First-principles data

| crystal | case | method | remark | result |
|---|---|---|---|---|
| a-Ta2O5 slab with 4.7 surface OH per nm² | reaction MoCl5 → MoCl4* + Cl* at a full inhibitor layer of (dimethylamino)trimethylsilane (bound by SiMe3(NMe2) + H* → SiC3H9* + C2H7N; 3.9 per nm²), A = 1.27 nm² per cell | r2SCAN+rVV10 | not checked against measurements; from a constrained structure, not a true saddle; includes a rearrangement of the surface; one patch of a glass that a learned potential made; the slab has a lower form | TS energy relative to separated reactants 2.67 eV; transition-state energy relative to the adsorbed state 3.19 eV |
| bare Mo(110) surface | reaction Mo(CO)6 → Mo(CO)5* + CO* at a full inhibitor layer of butylamine (bound by BuNH2 → C4H10N* + ½ H2; 5.9 per nm²), A = 1.54 nm² per cell | rev-vdW-DF2//r2SCAN+rVV10 | not checked against measurements; the inhibitors move aside, over an unknown barrier; the top may be a constrained point on the way into the layer | TS energy relative to separated reactants 3.42 eV; inhibitor-induced shift in transition-state energy (inhibited minus uninhibited surface, each at its best site) 8.04 eV |
| a-Si3N4 with 4.3 NH2/nm² and 4.3 NH/nm² | reaction N-H* + HfCp(NMe2)3 → N-Hf(C5H5)(NMe2)2* + HNMe2 (HfCp(NMe2)3 = (cyclopentadienyl)tris(dimethylamido)hafnium) at a full inhibitor layer of benzenethiol (bound by PhSH + NH2* → C6H5S* + NH3; 3.4 per nm²), less one molecule per cell,, A = 1.16 nm² per cell | rev-vdW-DF2//r2SCAN+rVV10 | not checked against measurements; its edge-sharing tetrahedra may be unusually reactive; one patch of a glass that a learned potential made; the slab has a lower form | TS energy relative to separated reactants 1.05 eV; transition-state energy relative to the adsorbed state 1.83 eV; inhibitor-induced shift in transition-state energy (inhibited minus uninhibited surface, each at its best site) 1.35 eV; E(adsorbed products) − E(separated reactants) 1.01 eV; E(separated products) − E(separated reactants) 0.37 eV |
| bare W(110) surface | reaction MoCl5 → MoCl4* + Cl* at a full inhibitor layer of tris(dimethylamino)(methyl)silane (bound by SiMe(NMe2)3 → SiC5H15N2* + C2H6N*; 1.3 per nm²), less one molecule per cell,, A = 1.48 nm² per cell | optB88-vdW//r2SCAN+rVV10 | not checked against measurements | TS energy relative to separated reactants -5.80 eV; transition-state energy relative to the adsorbed state 0.54 eV; inhibitor-induced shift in transition-state energy (inhibited minus uninhibited surface, each at its best site) 0.20 eV |
| clean TiN(100) | reaction Ru(tmm)(CO)3 → Ru(tmm)(CO)2* + CO* (Ru(tmm)(CO)3 = tricarbonyl(trimethylenemethane)ruthenium) at a full inhibitor layer of trichloro(propyl)silane (bound by Si(nPr)Cl3 → SiC3H7Cl2* + Cl*; 1.7 per nm²), less one molecule per cell,, A = 1.78 nm² per cell | r2SCAN+rVV10 | not checked against measurements; from a constrained structure, not a true saddle; its electronic state is in doubt | TS energy relative to separated reactants -0.32 eV; transition-state energy relative to the adsorbed state 0.96 eV; inhibitor-induced shift in transition-state energy (inhibited minus uninhibited surface, each at its best site) 0.45 eV |
| a-HfO2 slab with 6.7 surface OH per nm² | reaction Hf(NMe2)4 → HfC8H24N4(H)* (in which the surface's O-H bond parts, with what it took from the surface in brackets; Hf(NMe2)4 = tetrakis(dimethylamido)hafnium) at a full inhibitor layer of 1,2,4-triazole (bound by triazole + OH* → C2H2N3* + H2O; 4.2 per nm²), A = 1.19 nm² per cell | rev-vdW-DF2//r2SCAN+rVV10 | not checked against measurements; one patch of a glass that a learned potential made | TS energy relative to separated reactants -0.60 eV; transition-state energy relative to the adsorbed state 0.53 eV; inhibitor-induced shift in transition-state energy (inhibited minus uninhibited surface, each at its best site) 1.27 eV; E(adsorbed products) − E(separated reactants) -1.87 eV |
| a-Al2O3 slab with 7.2 surface OH per nm² | reaction [C2H3O2]* + MoOF4 → F* + [C2H3O2]MoOF3* at a full inhibitor layer of acetic acid (bound by AcOH + OH* → C2H3O2* + H2O; 5.4 per nm²), less one molecule per cell,, A = 1.11 nm² per cell | optB88-vdW//r2SCAN+rVV10 | not checked against measurements; an unconfirmed saddle; one patch of a glass that a learned potential made; the reference layer relaxed to a lower form; the slab has a lower form | TS energy relative to separated reactants -0.32 eV; transition-state energy relative to the adsorbed state 0.72 eV |
| bare Ru(0001) surface | reaction Ru(dmbd)(CO)3 → Ru(dmbd)(CO)2* + CO* (Ru(dmbd)(CO)3 = tricarbonyl(2,3-dimethylbutadiene)ruthenium) at a full inhibitor layer of pyridine (bound by pyridine → pyridine*; 2.5 per nm²), less one molecule per cell,, A = 1.57 nm² per cell | r2SCAN+rVV10 | not checked against measurements; an unconfirmed saddle | TS energy relative to separated reactants -3.79 eV; transition-state energy relative to the adsorbed state 0.05 eV |
| bare Cu(111) surface | reaction HfCp(NMe2)3 → Hf(C5H5)(NMe2)2* + NMe2* (HfCp(NMe2)3 = (cyclopentadienyl)tris(dimethylamido)hafnium) at a full inhibitor layer of pyridine (bound by pyridine → C5H4N* + ½ H2; 4.7 per nm²), less one molecule per cell,, A = 1.48 nm² per cell | optB88-vdW//r2SCAN+rVV10 | not checked against measurements; from a constrained structure, not a true saddle | TS energy relative to separated reactants 1.93 eV; transition-state energy relative to the adsorbed state 3.05 eV; inhibitor-induced shift in transition-state energy (inhibited minus uninhibited surface, each at its best site) 2.33 eV |
| a-SiO2 slab with 4.1 surface OH per nm² | reaction [C2H3O2]* + AlMe2(OiPr) → Me* + [C2H3O2]AlMe(OiPr) (AlMe2(OiPr) = isopropoxodimethylaluminium) at a full inhibitor layer of acetic acid (bound by AcOH + OH* → C2H3O2* + H2O; 3.4 per nm²), less one molecule per cell,, A = 1.45 nm² per cell | HSE06-D3(BJ)//r2SCAN+rVV10 | not checked against measurements; a higher saddle may lie on the way; an unconfirmed saddle; one patch of a glass that a learned potential made; the slab has a lower form | TS energy relative to separated reactants 0.23 eV; transition-state energy relative to the adsorbed state 1.61 eV |
| amorphous MoO3 with 4.1 OH per nm² (a model of molybdenum's native oxide) | reaction aniline → NHPh* + H* (by N-H scission), 1.46 nm² cell | r2SCAN+rVV10 | this method missed its lab check on barriers; a spin crossing wasn't calculated; its electronic state is in doubt; one patch of a glass that a learned potential made; the path was followed in a higher electronic state | TS energy relative to separated reactants 0.34 eV |
| OSG network (SiCOH) of composition Si32C16O48H32 whose bridging units are 25% CH2 | reaction Si-C + HF → Si-F + H-C of one molecule with one Si-C bond, a single 1.85 Å bond, picked for its low TS energy, between the attacked Si (bound to 2 O, 2 C) and the leaving C (bound to 2 H, 2 Si, angles to the bond 107°, 108°, 120°) | r2SCAN+rVV10 | barely checked against measurements; the glass is a bond-switching model; probably about 0.2 eV too low, to judge by coupled cluster on molecules | reaction barrier measured from the free molecule and the empty glass 1.06 eV; E_act with respect to the molecule's most favorable state next to the bond 1.60 eV |